Computed values

a-InGaZnO₄ cooled at a rate of 270 × 10¹² K/s, Ga atom (bonded to 5 O; to 4 O without the defect; 2.63 Å from the defect) at interstitial H (charge +1; as a hydroxyl; nearest metals Ga at 2.6 Å, Zn at 2.7 Å, In at 2.7 Å, In at 3.0 Å and In at 3.0 Å)
functional: r²SCAN
remark: such values missed their lab check; a learned potential made the glass; includes a lasting rearrangement of the glass
⁷¹Ga quadrupole coupling C_Q (eQV_zz/h): 7.4 MHz
ηQ: 0.61